DFT results

Calculations on near-interface N_O in an a-HfO2/a-SiO2 stack (0.7 Å deep in the a-HfO2 layer measured from interface 1, bonded to 1 Hf and 1 Si) with TASK (remark: one site in one model; the glass itself may hold the carrier; not converged with the cell's size; the same calculation in HSE06 missed its lab check) yield a defect level (+2/+1) above EV of a-HfO2 of 0.27 eV.